{"compound": "TiTaN3", "space_group": "#73", "method": "r²SCANh", "computed band gap [eV]": 1.30}
{"compound": "BeB4O6(OH)2", "space_group": "P21", "method": "r2SCAN", "computed band gap [eV]": 8.13}
{"compound": "CuAlS2", "space_group": "Pna21", "method": "HSE06", "computed band gap [eV]": 3.30, "lab value": "CuAlS2 (I-42d): band gap = 3.45 eV"}
{"compound": "SrMoN2", "space_group": "#33", "method": "HSE06", "computed band gap [eV]": 0.69}